First-principles data

| compound | space group | functional | remark | net magnetic moment [μB/atom] |
|---|---|---|---|---|
| La2Ni5H8 | P31m | r2SCAN | - | 0.00 |
| Ag3RuO4 | P-1 | r2SCAN | - | 0.38 |
| AlTaO4 | Pbcn | r2SCAN | - | 0.00 |
| BaOsH8 | I-4m2 | r2SCAN | - | 0.00 |
| KCrVO$_6$ | #2 | r2SCAN+rVV10 | - | 0.00 |
| Pb$_2$P$_2$S$_6$ | #14 | r2SCAN | - | 0.00 |
| Na$_3$CuSeCl$_2$ | #129 | r2SCAN+rVV10 | - | 0.00 |
| Na$_2$BeSi | #63 | r2SCAN | - | 0.00 |
| K$_2$ZnF$_4$ | #227 | r2SCAN | - | 0.00 |
| K$_4$Pt$_3$O$_8$ | #166 | r2SCAN | - | 0.00 |
| HgThSe$_2$ | #166 | r2SCAN+rVV10 | - | 0.00 |
| Y$_2$CrRu$_3$ | #194 | r2SCAN | - | 0.00 |
| Na$_2$NiPdF$_6$ | #14 | PBE | - | 0.00 |
| ordered Rb$_{0.5}$Na$_{0.5}$BeSb | #164 | r2SCAN | - | 0.00 |
| K5CoO2S | P4/mmm | r2SCAN+rVV10 | - | 0.00 |
| PaTaO5 | C2/c, No. 15 | r2SCAN+rVV10 | - | 0.00 |
| Na$_2$HgO$_2$ | #70 | r2SCANh | - | 0.00 |
| WC-type NbN | #187 | PBE | - | 0.00 |
| AuCu3-type LuGa$_3$ | - | r2SCAN | - | 0.00 |
| Zr$_3$Ti$_2$Ga$_3$ | #193 | r2SCAN | the magnetic order is undecided | 0.22 |
| CaAuZn | Pnma | PBE | - | 0.00 |
| Fe$_4$Rh$_5$Sb | #12 | PBE | - | 0.00 |
| TiV2Cl6 | P-31c | r2SCAN+U+rVV10 | - | 0.00 |
| ZnIn$_2$Te$_4$ | #82 | rev-vdW-DF2 | - | 0.00 |